C3S2 (Cmce), at 1 gigapascals | rVV10 | calculated minimum vertical band gap: 1.456 eV
HfTi2V6Mn3 (Immm) | r2SCAN+rVV10 | calculated energy gap: 0.00 eV
MoRuIrO6 (P3m1), under biaxial strain of +0.5% in the (0001) plane | PBEsol+DMFT | largest lasting magnetic moment of any d shell in the paramagnetic regime: 1.821 μ_B | largest instantaneous d-shell moment m_inst: 2.165 μ_B
Pb3SnO6 (R-3), uniaxial [11-20] strain of -1% | DFT (PBEsol) | total (electronic + ionic) dielectric constant: 49.2